optB88-vdW gives Ir$_3$RhAl$_4$(100) (I4/mmm, No. 139) (thickness t = 10.6 Å) a WF of 5.3 eV.